Calculated properties

With rev-vdW-DF2, we obtain for the band of the Si-O stretch of O bonded to Al and Si (mixed with the Al-O stretch of O bonded to Al and Si; one mode per cell) at the reacting site before the step Al-O-H* + Hf(NMe2)4 → Al-O-Hf(NMe2)3* + HNMe2 (earlier: AlMe3 monomer binds at O-H and loses Me as CH4, then H2O replaces the grafted group's Me with OH, releasing CH4 (twice)) on α-cristobalite SiO2(101) slab bearing 4.9 single silanols (≡Si-OH) per square nanometer of surface (1.6 nm² surface cell) (remark: such values missed their lab check in r2SCAN+rVV10) a wave number (harmonic) of 1080 cm^-1.